h-BN in P63/mmc, Si on B's site next to a vacancy of N, at the measured lattice, charge +2, atom: Si with 3 N at 1.69 to 1.97 Å, part of the defect / DFT (r2SCAN) (remark: the vacancy's electrons may be shared out unevenly) / Bader charge of Si (ground state) 2.18 e